We ran SevenNet-0 (machine-learned potential) on Co₂FePd₅ (I4/mmm) and found that its lowest q = 0 optical phonon frequency ν_opt (minus sign if imaginary) is 78.02 cm^-1.